First-principles data

tetragonal intermetallic TaNiAl₂ [I4/mmm, No. 139] (under 4.5 GPa) was studied in PBEsol, where its N(E) within ~0.2 eV of E_F equals 0.774 states/eV per atom and its mean magnitude of the group velocity on the Fermi surface equals 2.781 10⁵ m/s.
cubic intermetallic YSn₃ [Pm3̄m, No. 221] was studied in PET-MAD-S 1.6 (machine-learned potential), where its G_VRH equals 9.87 GPa, its Hill Young's modulus E_H equals 27.95 GPa, its elastic constant C11 equals 59.83 GPa, its elastic constant C12 equals 53.80 GPa, its elastic constant C44 equals 20.59 GPa and its isotropic Poisson ratio (VRH) equals 0.416.